First-principles data

When a (100) slab of MnV2Ti (space group No. 71) (8.8 Å thick layer) is calculated with DFT-LDA (remark: doubtful: it includes the strain energy of another functional's geometry), the specific surface energy is 3.08 J m-2. We ran HSE06 hybrid DFT on the (11-20) surface of MgSc4AgZn2 (space group R-3m) (11.9 Å film) (remark: doubtful: it includes the strain energy of another functional's geometry) and found that its specific surface energy is 1.33 J m-2. When a (100) slab of AlIn2Sr2 (space group No. 12) (10.4 Å thick layer) is calculated with r²SCAN+rVV10, the specific surface energy is 1.01 J m-2. We ran DFT (PBEsol) on the (10-10) surface of Co2Ga2Ge (space group P-3m1) (3.4 Å film) and found that its specific surface energy is 1.99 J m-2. We ran HISS on a (001) slab of RuMo5Nb6 (space group No. 71) (13.5 Å thick layer) (remark: doubtful: it includes the strain energy of another functional's geometry) and found that its specific surface energy is 3.20 J m-2. We ran BLYP on the (001) surface of α-CsReO4 (space group I41/amd) (14.7 Å film) (remark: doubtful: it includes the strain energy of another functional's geometry) and found that its specific surface energy is 0.06 J m-2. We ran HSE06 hybrid DFT on a (11-20) slab of ordered Rb2S0.5Se0.5 (space group No. 166) (11.0 Å thick layer) and found that its specific surface energy is 0.22 J m-2. We ran HISS on the (11-20) surface of FeCo3 (space group R-3m) (4.9 Å film) (remark: doubtful: it includes the strain energy of another functional's geometry) and found that its specific surface energy is 1.98 J m-2.